{"compound": "Cu₂Ga₃La", "space_group": "P6/mmm", "method": "r2SCAN", "ε_2 at 3 eV excluding the intraband (Drude) term": 15, "ε_2 at 5 eV excluding the intraband (Drude) term": 9.3}
{"compound": "Cu₃Po₂Se₂Ta", "space_group": "Cmm2", "method": "HSE06", "calculated direct gap E_g^dir [eV]": 2.01, "calculated E_gap with SO coupling [eV]": 1.20, "calculated min. direct gap (incl. SOC) [eV]": 1.90}
{"compound": "Ba3Pt2", "space_group": "P-3m1", "method": "r2SCAN", "ε_2 at 3 eV excluding the intraband (Drude) term": 9.0, "ε_2 at 5 eV excluding the intraband (Drude) term": 5.2}
{"compound": "B₃Cl₆N₃", "space_group": "R3", "method": "r2SCAN+rVV10 shifted to the HSE06 gap", "absorption threshold for vertical transitions at α = 1 μm⁻¹ [eV]": 5.31, "calculated absorption threshold measured from the band-gap energy [eV]": 1.18, "absorption threshold for vertical transitions at α = 10 μm⁻¹ [eV]": 6.34, "α_direct at λ = 589 nm [per μm]": 0.00, "theoretical maximum power conversion efficiency of a 0.5 μm thick solar cell from direct absorption [%]": 0.0}
{"compound": "Cu₃RhSc₄", "space_group": "Pmmm", "method": "r2SCAN", "mean Bader atomic volume of scandium [Å^3]": 11.2, "mean Bader atomic volume of rhodium [Å^3]": 25.2, "mean Bader atomic volume of copper [Å^3]": 21.6}
{"compound": "Cs₃NbPoS₃", "space_group": "R3m", "method": "r2SCAN shifted to the HSE06 gap with spin–orbit coupling", "long-wavelength limit of the optical refractive index n_∞": 2.13, "clamped-ion dielectric permittivity ε(∞)": 4.55, "refractive index at 589 nm": 2.35, "double refraction at long wavelengths": 0.101, "refractive-index anisotropy at 589 nm": 0.233, "absorption threshold for vertical transitions at α = 1 μm⁻¹ [eV]": 2.52}
{"compound": "Ge₂RhZr₂", "space_group": "P4/mbm", "method": "r2SCAN", "electric field gradient (EFG) V_zz at zirconium nuclei [×10²¹ V/m²]": -4.53, "zirconium electric field gradient (EFG) asymmetry parameter": 0.86, "Zr quadrupolar coupling constant C_Q (absolute value) [MHz]": 19.3, "highest Zr NQR frequency [MHz]": 5.21, "electric field gradient (EFG) V_zz at rhodium nuclei [×10²¹ V/m²]": -8.15, "rhodium electric field gradient (EFG) asymmetry parameter": 0.00}
{"compound": "CeLi₂PbSe₄", "space_group": "P2/m", "method": "r2SCAN shifted to the HSE06 gap", "long-wavelength limit of the optical refractive index n_∞": 2.94, "clamped-ion dielectric permittivity ε(∞)": 8.67, "refractive index at 589 nm": 3.14, "double refraction at long wavelengths": 0.274, "refractive-index anisotropy at 589 nm": 0.371, "absorption threshold for vertical transitions at α = 1 μm⁻¹ [eV]": 1.18}
{"compound": "Ni₄SnU", "space_group": "F4̄3m", "method": "r2SCAN", "N(E_F) including spin-orbit coupling [per eV per atom]": 1.00}
{"compound": "Ca₄GeP₄", "space_group": "P4₂/nmc", "method": "r2SCAN", "hole effective mass m_h* in the (001) plane [m_e]": 0.76, "m*_h,∥c [m_e]": 2.8}
{"compound": "In₂SnY", "space_group": "P4/mmm", "method": "r2SCAN", "ratio of absorption cross-section to particle volume for a small sphere suspended in water at wavelengths of 400 to 700 nm [μm²/μm³]": 12, "ratio of absorption cross-section to particle volume for a small sphere suspended in water at wavelengths of 700 to 1350 nm [μm²/μm³]": 3.5}
{"compound": "Mn₂S₆ScZr", "space_group": "R3", "method": "r2SCAN", "μ_0M [T]": 0.52, "electron spin polarisation at ε_F [%]": 100}
{"compound": "Na4CdH6", "space_group": "Cc", "method": "r2SCAN", "density-of-states mass of conduction electrons [m_e]": 1.9, "effective density of states for electrons at T = 300 K [cm⁻³]": 6.4e+19, "gap to the next-higher conduction band [eV]": 0.09, "m_h* [m_e]": 2.6, "m_h* (DOS) [m_e]": 6.6, "effective DOS N_v (T = 300 K) [cm⁻³]": 4.3e+20}
{"compound": "AgMnSc₂", "space_group": "P4/mmm", "method": "r2SCAN with spin–orbit coupling", "spin-only saturation magnetization μ₀M_s [T]": 0.48}
{"compound": "Sr2AuZn", "space_group": "Amm2", "method": "r2SCAN", "calculated E_gap with SO coupling [eV]": 0.00}
{"compound": "As₅EuTh₄", "space_group": "C2/m", "method": "r2SCAN+rVV10", "number of 4s electrons per arsenic atom in filled states": 1.4, "mean energy of the filled arsenic 4s states measured from the Fermi level [eV]": -10.89, "number of 4p electrons per arsenic atom in filled states": 3.7, "mean energy of the filled arsenic 4p states measured from the Fermi level [eV]": -3.00}